formula	symmetry	method	bulk modulus [GPa]
BaPt2Pb2	P2_1/m	r2SCAN	75